Calculated properties

Task: estimate the r2SCAN result for K2Mg[B6O7(OH)6]2·4H2O [P-1].
Answer: effective mass of conduction electrons along a direction inclined 24° to the reciprocal lattice vector a* 0.57 mₑ, effective mass of electrons (18° from the normal to the a–c plane) 0.61 mₑ and effective electron mass at 17° to the [10−1] direction 0.62 mₑ

Q: What does r2SCAN+rVV10 give for C14H21BrO3 [No. 4]?
A: The electron effective mass along [010] is 1.3 mₑ, the electron effective mass along the c axis is 1.5 mₑ and the effective mass of electrons normal to the (100) plane is 25 mₑ.

Task: estimate the r2SCAN+U result for O14P4SnV2 [No. 1].
Answer: effective electron mass at 9° to the [01−1] direction 6.6 mₑ and effective mass of conduction electrons along a direction inclined 13° to the reciprocal lattice vector a* 38 mₑ

Q: What does r2SCAN give for BaCaGe [No. 129]?
A: The m_n* parallel to the (001) plane is 0.13 mₑ and the electron effective mass along the c axis is 1.5 mₑ.

Task: estimate the r2SCAN+rVV10 result for P2S3 [No. 14].
Answer: effective mass of conduction electrons along a direction inclined 5° to the reciprocal lattice vector a* 1.0 mₑ, m_e* at 5° from c 1.9 mₑ and electron effective mass along [010] 5.6 mₑ

Task: estimate the r2SCAN+U result for GeMnO4 [No. 65].
Answer: electron effective mass along the a axis 0.26 mₑ, electron effective mass along [010] 0.75 mₑ and electron effective mass along the c axis 0.95 mₑ

Q: What does r2SCAN+rVV10 give for Cl6NaPb2Tl [No. 146]?
A: The m_n* parallel to the (001) plane is 1.5 mₑ and the electron effective mass along the c axis is 1.8 mₑ.

Q: What does r2SCAN+U+rVV10 give for Cd2FeI6 [No. 12]?
A: The electron effective mass along [010] is 0.70 mₑ and the electron effective mass along the a axis is 2.5 mₑ.

Task: estimate the r2SCAN+rVV10 result for C13H10BrNO [No. 2].
Answer: effective electron mass at 5° to the [011] direction 3.3 mₑ, effective mass of conduction electrons along a direction inclined 4° to the reciprocal lattice vector a* 4.4 mₑ and m_e* at 14° from b 25 mₑ

Task: estimate the r2SCAN+rVV10 result for Cd2TeS [P-4m2].
Answer: m_n* parallel to the (001) plane 0.13 mₑ and electron effective mass along the c axis 0.12 mₑ

Q: What does r2SCAN give for BiCdIrO6 [No. 163]?
A: The m_n* parallel to the (001) plane is 0.60 mₑ.

Q: What does r2SCAN+rVV10 give for Cs2MoS4 [No. 62]?
A: The electron effective mass along [010] is 1.2 mₑ, the electron effective mass along the a axis is 1.7 mₑ and the electron effective mass along the c axis is 2.2 mₑ.

Q: What does r2SCAN+rVV10 give for BaK2Se4Zn2 [No. 12]?
A: The electron effective mass along [010] is 0.25 mₑ, the m_e* at 15° from a is 0.27 mₑ and the electron mass 15° off the ab-plane normal is 0.34 mₑ.

Task: estimate the r2SCAN result for Ce2HfN6Np [No. 14].
Answer: electron effective mass along [010] 34 mₑ and effective mass of conduction electrons along a direction inclined 15° to the reciprocal lattice vector a* 49 mₑ

Task: estimate the r2SCAN result for Sr3P14 [P21/c].
Answer: m_e* at 12° from a 0.56 mₑ, electron mass 12° off the ab-plane normal 1.6 mₑ and electron effective mass along [010] 2.6 mₑ

Q: What does r2SCAN give for KH3Cl4 [R-3c]?
A: The m_n* parallel to the (001) plane is 0.43 mₑ and the electron effective mass along the c axis is 0.58 mₑ.

Q: What does r2SCAN+rVV10 give for C14H16N2S4 [No. 15]?
A: The effective electron mass at 24° to the [101] direction is 3.0 mₑ, the effective electron mass at 25° to the [10−1] direction is 3.9 mₑ and the electron effective mass along [010] is 4.6 mₑ.

Q: What does r2SCAN give for PSY [No. 62]?
A: The electron effective mass along the a axis is 0.13 mₑ, the electron effective mass along [010] is 0.57 mₑ and the electron effective mass along the c axis is 28 mₑ.

Q: What does r2SCAN+U give for NiO8S2Sn [No. 12]?
A: The effective electron mass at 9° to the [10−1] direction is 5.6 mₑ, the electron effective mass along [010] is 13 mₑ and the effective electron mass at 3° to the [101] direction is 36 mₑ.

Task: estimate the r2SCAN+rVV10 result for C16H18Br2N2NiO2S4 [No. 2].
Answer: m_e* at 14° from a 3.8 mₑ, effective electron mass at 9° to the [1−1−1] direction 9.8 mₑ and effective electron mass at 13° to the [11−1] direction 16 mₑ

Task: estimate the r2SCAN+rVV10 result for Cl5K2OTc [No. 62].
Answer: electron effective mass along [010] 1.4 mₑ and electron effective mass along the a axis 25 mₑ

Q: What does r2SCAN+rVV10 give for Pb2PuCl8 [C2/m]?
A: The m_e* at 6° from a is 32 mₑ.

Task: estimate the r2SCAN+U result for MnO3Sn [No. 167].
Answer: m_n* parallel to the (001) plane 0.28 mₑ and electron effective mass along the c axis 0.27 mₑ

Q: What does r2SCAN give for Ba2CaB6O12 [R-3c]?
A: The m_n* parallel to the (001) plane is 0.70 mₑ and the electron effective mass along the c axis is 0.41 mₑ.

Task: estimate the r2SCAN+rVV10 result for As3GeSi2 [No. 12].
Answer: electron mass 6° off the ab-plane normal 0.21 mₑ, electron effective mass along [010] 0.45 mₑ and m_e* at 6° from a 0.60 mₑ

Q: What does r2SCAN+U+rVV10 give for Br4MnTl2 [No. 11]?
A: The m_e* at 4° from c is 0.47 mₑ, the electron effective mass along [010] is 0.56 mₑ and the effective mass of conduction electrons along a direction inclined 4° to the reciprocal lattice vector a* is 0.82 mₑ.

Task: estimate the r2SCAN result for Ba3NpO9Zr2 [No. 164].
Answer: electron effective mass along the c axis 14 mₑ

Q: What does r2SCAN give for F12GaNa6 [No. 148]?
A: The m_n* parallel to the (001) plane is 4.3 mₑ and the electron effective mass along the c axis is 3.1 mₑ.

Q: What does r2SCAN+rVV10 give for Po2SeSr3 [No. 164]?
A: The m_n* parallel to the (001) plane is 0.37 mₑ and the electron effective mass along the c axis is 0.38 mₑ.

Q: What does r2SCAN give for Ba2ReO5 [Pnma]?
A: The electron effective mass along the c axis is 2.6 mₑ, the electron effective mass along the a axis is 3.4 mₑ and the electron effective mass along [010] is 5.2 mₑ.

Q: What does r2SCAN+rVV10 give for Ag2Bi2CsRb3 [No. 6]?
A: The effective electron mass at 4° to the [101] direction is 0.21 mₑ, the electron effective mass along [010] is 0.22 mₑ and the electron effective mass along [10−1] is 0.27 mₑ.

Q: What does r2SCAN+U give for AcCoAsO6 [C2]?
A: The effective mass of conduction electrons along a direction inclined 3° to the reciprocal lattice vector a* is 8.3 mₑ, the m_e* at 3° from c is 34 mₑ and the electron effective mass along [010] is 44 mₑ.